{"formula": "Ga_Al centre near the interface of Al2O3-capped Al0.25Ga0.75N(0001)", "case": "1.2 Å deep in a-Al2O3 on N-face Al0.25Ga0.75N (000-1), interface 2, 1 N + 4 O neighbours", "xc": "HISS", "remark": "one site in one model; shallow levels aren't counted", "equilibrium trap charge state with the Fermi level at Ev of Al0.25Ga0.75N [e]": 1, "lowest-energy charge state with the Fermi level at the Al0.25Ga0.75N CBM [e]": 0.00}
{"formula": "lone Na adatom on the H-terminated diamond(111) surface, one H per top-layer C atom", "xc": "PBEsol", "remark": "the same calculation in r2SCAN+rVV10 missed its lab check on metal adatoms", "energy change on adsorbing an isolated atom on the surface (negative if bound) [eV]": -0.075}
{"formula": "amorphous In-Ga-O with In:Ga = 1:2", "case": "O atom (bonded to 3 In; 2.77 Å from the defect) at an O vacancy holding two H (charge 0; as two H on metals; the missing O was bonded to 2 Ga; nearest metals Ga at 1.7 Å, Ga at 1.9 Å, Ga at 2.6 Å, In at 3.4 Å and In at 3.5 Å)", "xc": "r2SCAN", "remark": "not checked against measurements; a learned potential made the glass; includes a lasting rearrangement of the glass; with the core hole its sign may differ", "initial-state O 1s core-level binding energy shift relative to the O average in the defect-free film [eV]": -0.40, "initial-state contribution to the O 1s binding energy shift, referenced to the same atom with no defect present [eV]": 0.03}
{"formula": "atomic O overlayer on θ-CuAl2(101), Al/Cu-terminated", "case": "surface cell area 1.41 nm²", "xc": "rev-vdW-DF2", "remark": "not checked against measurements", "mean reaction energy per adsorbate for forming the adlayer from O2(g), at 0.7 nm⁻² [eV]": -4.08}
{"formula": "Zn2SnO4 (P4122) with 12.5% of the Sn sites occupied by Si (1.5×10²¹ cm⁻³)", "case": "without spin-orbit coupling, periodic arrangement of neutral dopant atoms, undoped bulk r2SCAN cell dimensions", "xc": "TASK on r2SCAN geometries", "remark": "not checked against measurements", "doped-to-undoped conduction band velocity ratio at the filling level for one electron per dopant, corrected for supercell band folding": 1, "spectral weight retained by the unfolded CB at the energy that one electron per dopant would fill it to [%]": 96, "site-projected CB weight on Si (at the filling level for 1 electron/dopant) [%]": 0.5, "CB weight on replaced host atom (undoped, at EF for n = N_dopant) [%]": 3.1}
{"formula": "elementary step IrF6* → IrF5* + F* on NH-covered Ir(211) with 7.3 preadsorbed NH per nm²", "case": "surface cell area 1.09 nm²", "xc": "harmonic transition-state theory on r2SCAN+rVV10//rev-vdW-DF2", "remark": "the same calculation in rev-vdW-DF2 missed its lab check on clean surfaces' barriers; the layer rearranges into a higher form than its reference, and a lower one may exist; may be too fast, as any rise to the separated fragments isn't counted", "log10(reaction probability per collision from the gas) at 300 °C, site blocking by the layer ignored": 0.0}
{"formula": "stibnite Sb2S3", "sg": "Pnma", "case": "Cr on Sb's site, on the 4c site with 5 S neighbours at a mean 2.70 Å", "xc": "HSE06", "remark": "less sure for a partly filled d or f shell; this method missed its lab check", "(0/1-) defect level above the top of the valence band [eV]": 1.08, "(0/1-) defect level below the bottom of the conduction band [eV]": 0.75, "(1-/2-) defect level above the top of the valence band [eV]": 1.33, "(1-/2-) defect level below the bottom of the conduction band [eV]": 0.51}
{"formula": "Si vacancy near the interface of a HfO2/SiO2 stack on Si(110)", "case": "4.4 Å into the Si from interface 4, the lower (110) face of Si against SiO2, at a site bonded to 4 Si", "xc": "HSE06", "remark": "one site in one model; a broken-symmetry spin state", "net spin magnetic moment in charge state 0 [Bohr magnetons]": 0.00, "shortest Si-Si distance across the vacancy in charge state 0 [angstrom]": 2.76, "Hirshfeld spin population of the most spin-polarized atom, Si, charge state 0 [Bohr magnetons]": -0.54}
{"formula": "intermediate in the mechanism of Ir(SiHCl2)(CO)3 + HCl formation from IrCl(CO)3 + SiH2Cl2 by vapor-phase silylation", "case": "singlet state, reacting bonds present: old Ir–Cl and new Ir–Si only", "xc": "r2SCAN-D4//ωB97X-D3(BJ)", "remark": "not checked against measurements", "H − H(separated reactants) at 298 K [kJ/mol]": -67.2}
{"formula": "(0001)-oriented wurtzite-phase ZnO, surface-hydroxylated to 5.6 bridging OH groups/nm²", "case": "surface O atom (bonded to H and 2 Zn; accepting an H bond from O; 0.2 Å above the adsorbate-free surface's top heavy atom) beside the adsorbed product of the step O-InEt2* + H2O → O-InEt(OH)* + C2H6 (earlier: InEt3 binds at O-H and loses Et as C2H6), adsorbed at an areal density of 0.92/nm²", "xc": "HSE06 ΔSCF on r2SCAN+rVV10 geometries", "remark": "its lab check passed, but had no case like this; the slab has an unscreened polarization field; the slab's own field lowers the top's lines by roughly 0.2 eV against the substrate's; the product may have lower forms", "O 1s core-level binding energy (CLBE, from the surface's pre-adsorption vacuum level, aligned to one measured peak) [eV]": 534.48, "O 1s BE shift from the substrate signal [eV]": 1.36}
{"formula": "oxidation of the Si–Si bond in the silicon cluster model Si(OH)3-SiH2F by HO2⁻ in aqueous solution", "case": "multistep oxidation in 1 M etchant with 3 extra explicit solvent waters", "xc": "LC-ωPBE-D3(BJ)/SMD//B3LYP-D4", "remark": "this method missed its lab check; the change with temperature is unreliable", "lg(k/s⁻¹) per bond from Eyring theory at 80 °C and c(etchant) = 1 mol/L": 5.6}
{"formula": "Si0.5Ge0.5(100) with OH on the Si end and H on the Ge end of every dimer, alternating sides along the dimer row", "case": "reaction O-H* + Ti(NMe2)4 → O-Ti(NMe2)3* + HNMe2 (first ligand exchange), 1.22 nm² surface cell", "xc": "rev-vdW-DF2//r2SCAN+rVV10", "remark": "not checked against measurements; one random arrangement of the alloy", "adsorption energy of the reactant before it reacts (negative values mean binding) [eV]": -0.87, "reaction energy ΔE, separated reactants → separated products [eV]": -1.37, "energy of the adsorbed products relative to the separated reactants, before desorption [eV]": -1.61, "energy of desorption of the gaseous product [eV]": 0.23}
{"formula": "wurtzite AlN co-doped with Ga (12.5% of cation sites) and Gd (12.5% of cation sites)", "case": "0 GPa, one Al36Ga6Gd6N48 quasirandom supercell, spatially uniform +P to −P switching through P6_3/mmc", "xc": "r2SCAN+rVV10", "remark": "this method missed its lab check; real films switch at far lower fields", "intrinsic coercive field from max. dE/dP along the path, forward switching [MV/cm]": 30.6, "intrinsic coercive field from the maximum slope of the switching path, backward [MV/cm]": 31.1}
{"formula": "Ge", "sg": "Fd-3m", "case": "interstitial B at the 90° Shockley partial, Burgers vector 1/6⟨112⟩, line along ⟨110⟩, glide plane (111), core structure: glide set, with the double-period reconstruction, one defect per 16.1 Å of line", "xc": "dielectric-dependent r2SCAN hybrid on r2SCAN geometries", "remark": "the same calculation in r2SCAN missed its lab check in Si; the core shifts or is rebuilt, so it depends on the defects' spacing; an electronic state is unsure", "Eb to the dislocation (Eb > 0 attractive), EF at midgap, q_core = -1, q_bulk = +1 [eV]": 2.48}
{"formula": "an O dangling bond (backed by two Hf) near the interface of amorphous HfO2 on monolayer WSe2", "case": "1.2 Å into the amorphous HfO2 from interface 2, total charge 0, reaction: O-H + H′2 → O-H′ + HH′", "xc": "RPBE", "remark": "one path at one site in one model; an end point may not be fully relaxed; more than one step, with one saddle converged; not checked against measurements", "forward barrier height [eV]": 1.03, "reverse reaction barrier [eV]": 1.03}
{"formula": "gaseous Fe(C20H28) (C20H28 has SMILES CC(C)(C)C([c-]1cccc1)C([c-]1cccc1)C(C)(C)C)", "case": "from the crystal with space group Pbca, 8 formula units per primitive cell", "xc": "rev-vdW-DF2", "net dipole moment [D]": 0.65, "mean bond length ⟨d(Fe–C)⟩ [angstrom]": 2.022}
{"formula": "gas-phase ion-pair formation e⁻ + Rh(CO)(PMe3) → Rh(CO)⁻ + PMe3⁺ + e⁻", "xc": "CCSD(T)//ωB97X-D3(BJ)", "remark": "not checked against measurements", "0 K thermochemical limit for the reaction [eV]": 8.29}
{"formula": "Si2H6 on aminated monoclinic HfO2(001) bearing 3.8 nm⁻² bridging NH2 and 3.8 nm⁻² bridging OH", "case": "molecularly adsorbed at 0.95 per nm²", "xc": "rev-vdW-DF2//r2SCAN+rVV10", "remark": "not checked against measurements; the surface is metastable, as it has a lower form", "electronic adsorption energy ΔE_ads, exothermic negative [eV]": -0.41}
{"formula": "amorphous phase of In-Ga-Zn-O with 5:1:3 cation stoichiometry", "case": "O atom (bonded to 1 Ga and 2 Zn; 1.67 Å from the defect) at interstitial H (charge -1; as a hydroxyl; nearest metals Zn at 2.3 Å, Zn at 2.4 Å, In at 2.5 Å, Zn at 2.7 Å and Ga at 2.8 Å)", "xc": "LAK on r2SCAN geometries", "remark": "such values missed their lab check; a learned potential made the glass; the structure isn't a minimum in HSE06; it may ionize in a larger cell; metals trap two of the electrons, and in HSE06 such forms are almost never as stable as charge +1; includes a lasting rearrangement of the glass", "C_Q (e²qQ/h) of ¹⁷O [MHz]": 3.42}
{"formula": "wurtzite aluminum nitride", "case": "phosphorus dopant on an aluminum site (P(Al)), overall spin moment 1 μB when the defect charge is -1, 0 μB when it is -2", "xc": "DD-r2SCAN", "remark": "one charge is never the lowest (negative U); such barriers missed their lab check, and real ones can be far lower", "classical barrier for electron capture at charge state -1 (configuration-coordinate diagram) [eV]": 0.08, "non-radiative electron-capture barrier by Marcus theory, starting from charge state -1 [eV]": 0.09}
{"formula": "gas-phase formation of ScH2Br and AlH2Br from ScHBr2 and AlH3 via ligand exchange", "xc": "CCSD(T)//ωB97X-D3(BJ)", "remark": "not checked against measurements", "enthalpy change of the reaction at 298 K [kJ/mol]": 71.0}
{"formula": "Ti", "sg": "P63/mmc", "case": "free-standing 0.78 nm diameter [10-10] nanowire, 14 atoms per repeat", "xc": "r2SCAN", "broken-bond fraction of the ideal bulk-truncated structure (bulk bonds ≤ 3.45 Å) [%]": 36, "fraction of undercoordinated atoms in the ideal bulk-cut structure [%]": 93}
{"formula": "AlP", "sg": "F-43m", "case": "in tension along [100], other stresses relaxed", "xc": "RPBE", "true stress at 15% elongation [GPa]": 15.5, "true stress at 17.5% elongation [GPa]": 18.1, "true stress at 20% elongation [GPa]": 20.6, "true stress at 22.5% elongation [GPa]": 22.9, "true stress at 25% elongation [GPa]": 25.0, "true stress at 27.5% elongation [GPa]": 26.8}
{"formula": "gaseous Ni(C2Me2)(CO)3", "case": "name: (2-butyne)tricarbonylnickel", "xc": "binary-encounter-Bethe (BEB) theory on G0W0 levels//ωB97X-D3(BJ)", "remark": "not checked against measurements", "total cross section for ionization by electron impact at 50 eV [Å²]": 20.3, "total cross section for ionization by electron impact at 70 eV [Å²]": 22.5, "total cross section for ionization by electron impact at 100 eV [Å²]": 23.0, "total cross section for ionization by electron impact at 200 eV [Å²]": 19.9, "total cross section for ionization by electron impact at 500 eV [Å²]": 12.7, "total cross section for ionization by electron impact at 1000 eV [Å²]": 8.00}
{"formula": "aqueous In-As scission with HF2⁻ as the etching species (In(OH)2(H2O)-AsH2 cluster for InAs)", "case": "with 3 extra explicit water molecules and 1 M etchant, route where the new group first attaches to the metal", "xc": "r2SCAN-D4/SMD//B3LYP-D4", "remark": "this method missed its lab check; includes the metal's uptake of water; the metal may hold too few waters", "free energy of intermediate 1 (bond not yet cleaved, new ligand other than water bound to the metal) at 25 °C with respect to the separated reactants [kJ/mol]": -39.9, "G_rel of the 3rd TS (In-F bond-forming step, T = 25 °C, zero at separated reactants) [kJ/mol]": 36.7}
{"formula": "adsorbed acacH (enol) on the bare IrO2(110) surface", "case": "molecularly adsorbed at 0.83 per nm²", "xc": "r2SCAN+rVV10", "remark": "the thin slab distorts; at best metastable, as a reacted form is lower in r2SCAN+rVV10", "Bader net charge on the adsorbed molecule or its fragments [e]": 0.42, "Δφ upon adsorption [eV]": -0.89}
{"formula": "Ge-for-Ga substitution at a Ga dangling bond with three N back-bonds near the interface of Si3N4 on polar GaN surfaces", "case": "interface 1 (Si3N4 on Ga-polar GaN(0001)), 0.6 Å into the GaN", "xc": "HSE06", "remark": "one site in one model", "net spin magnetic moment in charge state 0 [Bohr magnetons]": 0.00, "distance from the Ge atom to its nearest bonded neighbor, N, in the 0 charge state [angstrom]": 1.997, "partial charge of the germanium atom from intrinsic atomic orbitals, charge state 0 [e]": 0.62}
{"formula": "3C-silicon carbide", "sg": "F-43m", "case": "boron-aluminum pair (B(Si)–Al(Si)), 3C polytype, charge -1, spin 1/2, about Cs symmetry, nucleus: C with 4 Si at 1.88 to 1.89 Å, 2.97 Å from the atom with the most spin, mean of 2 alike", "xc": "DD-PBE0 on HSE06 geometries", "A_iso(¹³C) [MHz]": 6.14, "dipolar part of the ¹³C hyperfine interaction, (A∥ − A_iso)/2 [MHz]": 4.40, "local spin population from Voronoi analysis [electrons]": 0.039}
{"formula": "reaction Sc(cyclo[CCHCHCHCH])(Me-amd)(Cp)* → Sc(Me-amd)(Cp)* + cyclo[CCHCHCHCH]* on Sc/Si-terminated ScSi(010) (axes c < a < b)", "case": "Me-amd: N,N'-dimethylacetamidinate", "xc": "harmonic transition-state theory on RPBE//rev-vdW-DF2", "remark": "the saddle is mainly another motion than the bond's breaking", "log10 of the reverse rate coefficient in s⁻¹ per surface site at 300 °C, for unit coverages of the reacting species": 7.4}
{"formula": "clean InP(110) surface after uptake of 0.7 O atoms/nm²", "case": "removal of one surface atom as PO(g), 1.47 nm² surface cell", "xc": "rev-vdW-DF2//r2SCAN+rVV10", "remark": "not checked against measurements; an upper bound; this coverage is unstable against its neighbours, or a lower structure was missed", "ΔE_removal at the most favorable site found, with any ligands drawn from the surface [eV]": 2.94}
{"formula": "gas-phase dissociative ionization e⁻ + GeCl2(OMe2) → GeCl2 + Me2O⁺ + 2 e⁻", "xc": "CCSD(T)//ωB97X-D3(BJ)", "remark": "not checked against measurements", "0 K thermochemical limit for the reaction [eV]": 10.62}
{"formula": "F-43m phase of ZnSe with I-for-Se substitution at 6.25% of the Se positions (doping level 1.4×10²¹ cm⁻³)", "case": "periodically doped with neutral impurities, r2SCAN cell parameters from before doping", "xc": "r2SCAN", "remark": "the same calculation in HSE06 missed its lab check", "relative shift in the optical (conductivity) effective mass caused by the spin–orbit interaction (undoped host, rigid-band model, matched electron concentration) [%]": 0.0}